Computed values

Crystal & Case & Functional & Remark & Result \\
\hline
a-HfO$_2$ (6.7 OH/nm²) & reaction Hf(NMe2)4 → HfC8H24N4(H)* (in which the surface's O-H bond parts, with what it took from the surface in brackets; Hf(NMe2)4 = tetrakis(dimethylamido)hafnium) at a full inhibitor layer of pinacolborane (bound by HBpin + H* → BC6H12O2* + H2; 3.3 per nm²), A = 1.19 nm² per cell & optB88-vdW//r2SCAN+rVV10 & not checked against measurements; one patch of a glass that a learned potential made & reaction energy (from the separated reactants to the adsorbed products) 1.04 eV \\
TiN(111) capped with a complete F layer in place of the next N layer & reaction MoOCl4 → MoCl4* + O* (in which further bonds part too), A = 0.93 nm² per cell & RPBE//r2SCAN+rVV10 & not checked against measurements; other bonds change too; the path was followed in a higher electronic state & reaction energy (from the separated reactants to the adsorbed products, with the surface annealed) -1.47 eV \\